First-principles data

Within HSE06 on r2SCAN geometries, a Zn atom (neighbours O at 1.93, 1.95, 1.96 and 2.05 Å; nearest metal Zn at 3.02 Å; 2.3 Å from the defect) at interstitial H (charge +1; as a hydroxyl; nearest metals Zn at 2.3 Å, In at 2.6 Å, In at 2.8 Å, In at 2.9 Å and Zn at 3.2 Å) in amorphous In-Zn oxide (In:Zn = 1:2) (remark: such values missed their lab check; a learned potential made the glass) is found to have a C_Q(⁶⁷Zn) of 16.7 MHz and an electric-field-gradient (EFG) asymmetry η of 0.50.
Within rev-vdW-DF2//r2SCAN+rVV10, the reaction SiHCl3(g) → SiHCl2* + Cl* (dissociative adsorption) at the two atoms of one dimer (bare Ge and bare Ge) on hydrogen-passivated (2×1) reconstruction of the germanium (001) surface, outside the reaction site (2.56 nm² surface cell) (remark: r2SCAN+rVV10 missed its lab check on barriers) is found to have an activation barrier from the adsorbed state of 0.43 eV, a ΔETS with reactants at infinite separation as reference of 0.07 eV, a ΔE‡_rev of 1.39 eV and an overall energy barrier (largest rise from any state to a later one) of 0.43 eV.
an additional Mo atom in porous low-k organosilicate (SiCOH) containing two CH3 groups for every three Si (q = +2, EF = Eg/2 above the VBM, average of the lowest-energy sites of all cells) was studied in DD-PBE0 on r2SCAN geometries (remark: not checked against measurements; the glass is a bond-switching model), where its solution energy referenced to the isolated Mo atom equals -1.19 eV.
Within r2SCAN+rVV10, the band of the bend of OH bonded to Si (mixed with the motion of the slab's own bonds; Si-O stretch of OH bonded to Si; 2 modes per cell) at the reacting site before the step O-H* + RuCp2 → O-Ru(C5H5)* + CpH on α-cristobalite SiO₂(101) surface with 4.9 single silanol groups per nm² (cell area 1.6 nm²) (remark: such values missed their lab check in r2SCAN+rVV10) is found to have a harmonic frequency ω of the band's lowest-frequency mode of 957 cm^-1 and a highest harmonic frequency in the band of 983 cm^-1.
Within LAK + Landauer transport, the junction with 2 monolayers of bcc Mo(110) between two fcc Rh(111) electrodes (bottom layer first, near-coincidence cell with 6, 5 and 6 surface unit cells, strain no more than 3%, twist angles between neighbouring crystals' close-packed directions θ1 = 19°, θ2 = 19°, leads mutually twinned) (remark: the same calculation in r2SCAN missed its lab check on sharp joins of pure metals; an idealized interface) is found to have an area-normalized resistance of 1.14 fΩ m², a mean reflection coefficient for electrons of 72.0 % and a Landauer conductance per unit area of 0.6336 ×10¹⁵ S/m².
Within transition-state theory on rev-vdW-DF2//r2SCAN+rVV10, the reaction NH3(g) → NH2* + H* (dissociative adsorption) at neighbouring atoms of two dimers in one row (bare Si and bare Si) on hydrogen-passivated (2×1) reconstruction of the silicon (001) surface, outside the reaction site (2.36 nm² surface cell) (remark: r2SCAN+rVV10 missed its lab check on barriers) is found to have a log10 of the rate constant in s⁻¹ from the adsorbed state at 400 °C of 10.8, a log10 of the rate constant in s⁻¹ from the adsorbed state at 600 °C of 11.3, a log10 of the rate constant in s⁻¹ from the adsorbed state at 800 °C of 11.5 and a log10 of the rate constant in s⁻¹ from the adsorbed state at 1000 °C of 11.7.
the reactant complex of the gas-phase reaction Al(CH3CH(CH3)O)(CH3)2 + SiH3NHSiH3 → Al(CH3CH(CH3)O)(N(SiH3)2)(CH3) + CH4 (singlet; second reactant: a molecular model of an imide bridge; surface modeled: silicon nitride) was studied in PW6B95-D3(BJ)//ωB97X-D3(BJ) (remark: not checked against measurements), where its relative enthalpy at 298 K (vs. separated reactants) equals -81.5 kJ mol⁻¹.
An O atom (neighbours In at 2.07 Å (which has 5 O), In at 2.16 Å (6 O), In at 2.20 Å (6 O)) in amorphous phase of In-Ga-Zn-O with 5:1:6 cation stoichiometry (defect-free, melt-quenched sample 2, broadened by 1 eV, energy scale aligned to the experimental peak of ZnO) was studied in LAK with a full core hole on r2SCAN geometries (remark: not checked against measurements; a learned potential made the glass), where its O K-edge XAS peak cross-section (1st of 3 peaks) equals 0.95 Mb, its absolute height of the 2nd of 3 peaks in the oxygen K-edge absorption spectrum equals 0.67 Mb and its oxygen K-edge X-ray absorption cross section at peak 3 of 3 equals 0.31 Mb.
A Zn atom (bonded to 4 O; 3.27 Å from the defect) at interstitial H (charge -1; as a hydroxyl; nearest metals Ga at 2.4 Å, Zn at 2.6 Å, In at 3.0 Å, Ga at 3.1 Å and Zn at 3.3 Å) in amorphous phase of In-Ga-Zn-O with 1:3:2 cation stoichiometry was studied in DFT-r2SCAN (remark: such values missed their lab check; a learned potential made the glass; metals trap two of the electrons, and in HSE06 such forms are almost never as stable as charge +1; includes a lasting rearrangement of the glass), where its C_Q(⁶⁷Zn) equals 22.4 MHz and its electric-field-gradient (EFG) asymmetry η equals 0.30.
water attack on cluster-modeled SiBN (Si(OH)₃-NHBH₂) with Si-N bond rupture in aqueous solution (associative pathway in pure water, 3 extra explicit H2O) was studied in ωB97M-V/C-PCM//B3LYP-D4 (remark: this method missed its lab check; the change with temperature is unreliable; ωB97M-V's Si-N barriers are far below those from measured etch rates), where its log₁₀(k_TST/s⁻¹) per bond (pure H₂O, 80 °C) equals -6.1 and its log₁₀(k_TST/s⁻¹) per bond (pure H₂O, 160 °C) equals -4.3.
Within r2SCAN+rVV10, 4H-SiC(0001), with one H on each top Si atom, after adsorbing 6.1 HCl per nm² (0.98 nm² cell) (remark: a rebuilt layer, which a real surface needn't reach; on the hexagonally stacked one of this polytype's two terraces) is found to have a mean Bader charge before the modification, lifted surface C bonded to 1 H of the added atoms of -2.89 e, a Bader charge after modification (mean), lifted surface C bonded to 1 added H of -1.50 e, an average pre-modification C–Si bond distance over the unbroken backbonds of lifted surface C coordinated to 1 added H of 1.879 angstrom and a mean d(C–Si) of intact back bonds after modification (lifted surface C bearing 1 added H) of 1.866 angstrom.
hydroxyl-terminated cubic bixbyite Y₂O₃(111) carrying 3.1 bridging OH groups per nm², after 3.1 OH groups per nm² were each replaced by one Cl (1.94 nm² surface cell) was studied in r2SCAN+rVV10, where its valence band edge of the top half of the slab, referenced to the vacuum level equals -6.89 eV and its LUMO level of the upper half of the slab relative to vacuum equals -2.29 eV.
Within DFT-HSE06, oxygen interstitial (O_i) in amorphous In-Zn oxide with In:Zn = 1:3 (avg. over sites) (remark: a learned potential made the glass; not checked against measurements, and a related check on crystals missed; the RPA puts such levels lower in energy) is found to have a transition level (0/2-) below Ec of 0.55 eV.
Within r2SCAN+rVV10 with HSE06 band edges, a germanium-for-arsenic substitution (GeAs) in As₂Se₃ [C2/m] (at the 4i position with 6 Se nearest neighbours at 2.68 Å on average) (remark: a charge may not be stable; this method missed its lab check) is found to have a donor level (+/0) above Ev of 0.35 eV, a donor level (+/0) below Ec of 0.71 eV, an acceptor level (0/-) above Ev of 0.50 eV and an acceptor level (0/-) below Ec of 0.56 eV.
Within transition-state theory on r2SCAN-D4//PBE0-D3(BJ), the gas-phase reaction Ge2H6 + H2O → GeH2(GeH3)(OH) + H2 (remark: not checked against measurements; the barrier from the reactants' complex may be much higher) is found to have a log10 of the effective first-order rate constant in s⁻¹ for 100 Pa of coreactant at 200 °C of -16.5, a log10 of the effective first-order rate constant in s⁻¹ for 100 Pa of coreactant at 300 °C of -13.0 and a log10 of the effective first-order rate constant in s⁻¹ for 100 Pa of coreactant at 400 °C of -10.5.
An ordered monolayer of the phosphonic acid C12H24F3O3P (R-PO(OH)2 → RPO3H* + ½ H2, R = 12,12,12-trifluorododecyl) on bare (110)-oriented tungsten surface (areal density 4.04 nm⁻², 2-molecule supercell) was studied in rev-vdW-DF2 (remark: not checked against measurements), where its reaction energy per molecule relative to the uncoated surface and gas-phase molecules (negative = favorable) equals -3.65 eV, its reaction energy per unit area relative to the uncoated surface and gas-phase molecules (negative = favorable) equals -14.7 eV/nm² and its φ (uncoated substrate) equals 5.12 eV.
The reaction Si-CH3 + HCl → Si-Cl + CH4 of one molecule with one Si-CH3 bond in non-crystalline SiC hydrogenated to 42 at.% H (cell formula Si₄₀C₄₄H₆₀) (at one 1.89 Å bond picked as typical, with the attacked Si bonded to 4 C, and the leaving C to 3 H and 1 Si at angles of 111°, 111° and 112° to the bond, in the product) was studied in r2SCAN+rVV10 (remark: the glass is a bond-switching model), where its net charge on the attacked Si by Bader partitioning equals 2.74 e and its partial charge (Bader) on the molecule's Cl equals -0.77 e.
SiF4 adsorbed on Si-terminated C49-TiSi2(021) (axes a < c < b) was studied in detailed balance with unit sticking on optB88-vdW//rev-vdW-DF2 (remark: the same calculation in rev-vdW-DF2 missed its lab check on binding energies), where its log10(k_des/s⁻¹) at 200 °C equals 12.5, its log10(k_des/s⁻¹) at 300 °C equals 12.8 and its log10(k_des/s⁻¹) at 400 °C equals 13.0.
Within DFT-r2SCAN, polar orthorhombic (Pca21) Hf₀.₇₅Zr₀.₂₅O₂ (zero stress, single Hf₂₄Zr₈O₆₄ SQS, single domain, axis 1 ∥ long axis, axis 3 ∥ P (fluorite reference)) (remark: not checked against measurements) is found to have an elastic modulus C44 of 95 GPa, an elastic modulus C55 of 92 GPa and an elastic modulus C66 of 134 GPa.
rocksalt ZrN was studied in DFT-HSE06 (remark: not checked against measurements), where its ρ₀λ product (constant mean free path approximation) equals 6.73 ×10⁻¹⁶ Ω m².
detachment of CH₃NCH₂ from surface-bound Mo(CH₃NCH₂), with both CH₃NCH₂ and Mo staying adsorbed, on Mo(110) was studied in RPBE//rev-vdW-DF2, where its activation barrier relative to the adsorbed reactant equals 0.47 eV.
Within r2SCAN+rVV10, one NH3 molecule in amorphous SiCN:H with a hydrogen content of 21 at.% (simulation cell Si₄₆N₃₂C₂₆H₂₈) (at the bottleneck of one cell, ring of 8 Si, 3 C and 5 N atoms, centered 1.33 Å from the nearest atom of the unperturbed glass, shortest contact H–H 1.70 Å) (remark: not checked against measurements; the glass is a bond-switching model; bonds of the glass change; for the intact gas, which may also react with the glass; counted from a lower form of the glass; a lower path may be missing) is found to have an activation energy of permeability (peak of the lowest-barrier path across the glass, gas-phase reference) of 2.59 eV, a diffusion activation energy ED (maximum along the most favourable pathway through the glass, measured from the most stable site) of 3.47 eV and a zero-point energy (ZPE) correction to the energy barrier for permeation of 0.14 eV.
An O atom (neighbours Ga at 1.87 Å (which has 4 O), Zn at 1.95 Å (4 O), Zn at 2.03 Å (5 O), Zn at 2.20 Å (5 O); 3.74 Å from the defect) at an O vacancy (charge +2; the missing O was bonded to 1 In, 1 Ga and 1 Zn; nearest metals Ga at 1.9 Å, In at 2.1 Å, Zn at 2.3 Å, Zn at 3.2 Å and Zn at 3.3 Å) in amorphous phase of In-Ga-Zn-O with 1:1:4 cation stoichiometry (broadening of 1 eV, energy axis shifted so the ZnO peak matches experiment) was studied in r2SCAN with a full core hole (remark: such values missed their lab check; a learned potential made the glass; includes a lasting rearrangement of the glass), where its X-ray absorption onset E_onset at the O K edge (0.25 Mb criterion) equals 532.44 eV, its centre of gravity of the oxygen K-edge X-ray absorption spectrum over 528–548 eV equals 538.87 eV, its position of the 1st of 2 absorption peaks at the O K edge equals 534.5 eV and its O K-edge XAS peak position (peak 2 of 2) equals 544.8 eV.
Within PBE0-D3(BJ)//ωB97X-D3(BJ), the gas-phase ion-pair formation e⁻ + GaH(OMe) → Ga(OMe)⁺ + H⁻ + e⁻ (remark: not checked against measurements) is found to have a reaction threshold energy from thermochemistry at 0 K of 9.30 eV.